DFT results

optB88-vdW gives CaGeTe₂ in P4/mmm a calculated band-gap energy of 0.80 eV.
HSE predicts that HfSn₃S₇Se in R3m has a V/N of 23.9 Å³ per atom.
rev-vdW-DF2 gives SnSTe in P-6m2 a calculated band-gap energy of 0.00 eV.
WC predicts that Na₂ScInCl₆ in R3 (R3 ordering, 50% unlike pairs) (remark: doubtful: it includes the strain energy of another functional's geometry) has a ΔHf of -1.86 eV atom⁻¹.
GGA-PBEsol gives BaCaTaNbO6 in F-43m a V/N of 13.1 Å³ per atom.
HSE gives CsBe4As3 in P4/mmm a ΔHf of -0.34 eV atom⁻¹.
HSE predicts that Fe₁₃Ge₃ in Pm3̄m (+1.5% [110] uniaxial strain, lateral dimensions fixed) has a calculated band-gap energy of 0.00 eV.
SevenNet-0 (machine-learned potential) predicts that Ba₂HfGeO₆ in P4/mmm (remark: without LO-TO splitting) has a top zone-centre optical mode of 695 cm⁻¹.
r²SCAN predicts that Hf2MnCo3 in R-3m (-1% biaxial strain in the (0001) plane) has a calculated band-gap energy of 0.00 eV.
r²SCAN gives Pd5Bi in Cmme (remark: without LO-TO splitting) a top zone-centre optical mode of 193 cm⁻¹.
optB86b-vdW gives HfVW₂N₂ in Amm2 a near-Fermi-level density of states (DOS, window half-width ≈ 0.2 eV) of 0.563 states/eV per atom.
HSE predicts that Sc2Al3P3S3 in Pmm2 has a calculated band-gap energy of 2.72 eV.